Computed values

crystal	system	theory	remark	transition-state interatomic distance of the P–Si bond made in the reaction [Å]	transition-state interatomic distance of the H–Cl bond made in the reaction [Å]	R(P-H) in the transition-state geometry, bond broken [Å]	R(Si-Cl) in the transition-state geometry, bond broken [Å]	lower bound on the imaginary frequency of the transition state [1/cm]
Cl-terminated Si(110)	reaction PH3(g) + Cl* → PH2* + HCl(g) (exchange with a surface group; the two bonds swap partners) at a surface Si atom, 1.25 nm² cell	r2SCAN+rVV10	includes the strain of a crowded layer	2.31	1.43	1.71	3.40	190